decomposition of N<sub>2</sub>H<sub>4</sub>* to NH<sub>2</sub>NH* + H* over Ru(0001) in the presence of coadsorbed cyclopentadienyl (Cp) at 1.3 nm⁻², supercell area of 1.59 nm² by harmonic transition-state theory on RPBE//rev-vdW-DF2 → 200 °C forward rate constant, log10(k/s⁻¹) 5.1, 300 °C forward rate constant, log10(k/s⁻¹) 6.5, 400 °C forward rate constant, log10(k/s⁻¹) 7.5, log10 of the backward rate constant in site⁻¹ s⁻¹ at 300 °C and unit coverages 0.7
the reaction SiH3CH3* → CH3* + SiH3* on Si-terminated NiSi2(111) by harmonic transition-state theory on r²SCAN+rVV10//rev-vdW-DF2 (remark: the same calculation in rev-vdW-DF2 missed its lab check on barriers) → 200 °C forward rate constant, log10(k/s⁻¹) -4.8, 300 °C forward rate constant, log10(k/s⁻¹) -2.0, 400 °C forward rate constant, log10(k/s⁻¹) 0.1, log10 of the backward rate constant in site⁻¹ s⁻¹ at 300 °C and unit coverages -10.8, log10 of the reactive sticking probability at 300 °C -14.6